a free-standing (-111) film of 6 cation layers cut from monoclinic (P21/c) ZrO2, bare, doped with 2 Gd for Zr and 1 O vacancy per 44 Å² cell, dopants in the second cation layer / PBEsol on r2SCAN+rVV10 geometries (remark: not checked against measurements) / energy of solution of bixbyite Gd2O3 with formation of monoclinic ZrO2 0.306 eV per Gd / E_vac offset change vs. undoped film (dopant-side face − far face) -0.09 eV
a free-standing (-111) film of 6 cation layers cut from monoclinic (P21/c) HfO2, bare, doped with 2 Gd for Hf and 1 O vacancy per 44 Å² cell, dopants in the outermost cation layer / r2SCAN+rVV10 (remark: not checked against measurements) / energy of solution of bixbyite Gd2O3 with formation of monoclinic HfO2 -0.468 eV per Gd / E_vac offset change vs. undoped film (dopant-side face − far face) -1.18 eV
a free-standing (-111) film of 6 cation layers cut from monoclinic (P21/c) Hf0.5Zr0.5O2, Hf and Zr in alternate planes, bare, doped with 2 Gd for Hf and 1 O vacancy per 44 Å² cell, dopants in the outermost cation layer / r2SCAN+rVV10 (remark: not checked against measurements) / energy of solution of bixbyite Gd2O3 with formation of monoclinic HfO2 -0.427 eV per Gd / E_vac offset change vs. undoped film (dopant-side face − far face) -1.16 eV